Calculated properties

Mg-Zn-Ga compound Mg6Zn5Ga (Cmmm, no. 65); DFT-r2SCAN; ε_2 at 0.5 eV excluding the intraband (Drude) term: 119; ε_2 at 0.75 eV excluding the intraband (Drude) term: 91; ε_2 at 1 eV excluding the intraband (Drude) term: 59; ε_2 at 1.25 eV excluding the intraband (Drude) term: 24; ε_2 at 1.5 eV excluding the intraband (Drude) term: 13; ε_2 at 2 eV excluding the intraband (Drude) term: 6.7
scandium platinum germanide (ScPtGe) (P6_3mc, no. 186); DFT-r2SCAN; unscreened intraband plasma energy: 4.82 eV; smallest eigenvalue of the unscreened plasma frequency tensor: 4.73 eV; first (lowest) plasmon energy: 15.81 eV; solar absorptance of an opaque sample: 50 %; T_vis of a 10 nm film: 26 %; bandwidth of hyperbolic dispersion: 0.00 eV
Tl2CaGeBr6 (R3); r2SCAN+rVV10; VB1–VB2 splitting: 0.45 eV
CsHoSiS4 (P2_12_12_1, no. 19); r2SCAN+rVV10; effective mass of electrons: 1.50 m₀
Ba-Sr-Al compound BaSr2Al5 (P6_3/mmc, no. 194); DFT-r2SCAN; mean Bader basin volume V_Bader of Ba: 30.9 Å3; mean Bader basin volume V_Bader of Sr: 20.9 Å3; mean Bader basin volume V_Bader of Al: 29.1 Å3
silver manganese gold bromide (Ag2MnAuBr6) (R3, no. 146); r2SCAN+U+rVV10; magnitude of the Mn spin magnetic moment with spin-orbit coupling: 4.49 μB; net μ_spin (SOC): 4.36 μB per formula unit
C10H10FNO3S (P-1, no. 2); r2SCAN+rVV10; average Bader charge of C: 0.31 e; average Bader charge of H: 0.14 e; average Bader charge of O: -1.24 e; average Bader charge of N: -1.36 e; average Bader charge of S: 1.25 e; average Bader charge of F: -0.69 e
scandium manganese phosphide (Sc2Mn12P7) (P-6, no. 174); DFT-r2SCAN; ΔE_f: -0.7 eV per atom